{"formula": "Nb3MnP4", "sg": "P-3m1", "xc": "DFT-r2SCAN", "density [g cm⁻³]": 6.05, "signed distance to the hull of all other phases (positive above) [meV per atom]": 28, "E_coh per atom [eV atom⁻¹]": 5.45, "electronic density of states at the Fermi level N(EF) [per eV per atom]": 0.38}